Simulation summary

Calculations on BaCrF5 (0 1 0) (space group No. 19) (F-terminated, with 2 F beneath) with r²SCAN+U yield a μ_loc (topmost Cr atoms) of 2.33 μB.
With r²SCAN+U, we obtain for the (01-12) surface of Ba3NiNb2O9 (space group P-3m1) (ending in half a plane of O over Ba) a μ_loc (topmost Ni atoms) of 1.68 μB.
With r2SCAN, we obtain for Hf2Ni3Rh3 (1 1 2) (space group No. 47) (Hf2Ni3Rh3-terminated, with Hf2Ni3Rh3 beneath) a μ_loc (topmost Ni atoms) of 0.60 μB.
With r²SCAN+U+rVV10, we obtain for the (0 1 0) surface of Bi2CoO3(SO4) (space group No. 57) (BiO-terminated, with 2 O beneath) a μ_loc (topmost Co atoms) of 2.54 μB.
With r2SCAN, we obtain for Co4Ni (1 2 1) (space group No. 87) (Co4Ni-terminated, with Co4Ni beneath) a μ_loc (topmost Co atoms) of 2.02 μB and a μ_loc (topmost Ni atoms) of 0.83 μB.
Calculations on Sr2Fe2OSe2F2 (1 0 1) (space group No. 139) (terminated by half a plane of Fe, with Se beneath) with r2SCAN yield a μ_loc (topmost Fe atoms) of 2.91 μB.
With r²SCAN+U, we obtain for CoSn(BO3)2 (01-12) (space group No. 148) (terminated by half a plane of B2O2, with 2 O beneath) a μ_loc (topmost Co atoms) of 2.61 μB.
Calculations on CePd2As2 (0 0 1) (space group No. 139) (terminated by half a plane of Ce, with As beneath) with r2SCAN yield a μ_loc (topmost Ce atoms) of 1.05 μB.